Calculations on an O atom (bonded to 1 In and 2 Ga at 1.82 to 2.18 Å) in reduced-density amorphous InGaZnO4 (ρ = 5.53 g cm⁻³) (defect-free, quenched sample 1) with r²SCAN (remark: such values missed their lab check; a learned potential made the glass) yield a ¹⁷O quadrupolar coupling constant C_Q of 4.98 MHz and an electric-field-gradient (EFG) asymmetry η of 0.52.